DFT results

half-Heusler MgPdSb(110) surface, d_slab = 15.5 Å by vdW-DF2 (remark: doubtful) => near-Fermi-level density of states (DOS, window half-width ≈ 0.2 eV) 0.431 states/eV per atom